ZnBeRh₂Mg₂ (P4/mmm)
functional: r2SCAN meta-GGA
formation energy: -0.37 eV/atom

TiNa₂O₃ (C2/c)
functional: HSE06 hybrid DFT
calculated direct band gap: 5.52 eV